According to r2SCAN0, monoclinic K$_{2}$O$_{5}$Si$_{2}$ (No. 9) has a lattice constant a of 16.415 Å, a lattice constant b of 11.213 Å, a lattice constant c of 9.926 Å and a cell angle β of 116.30 degrees.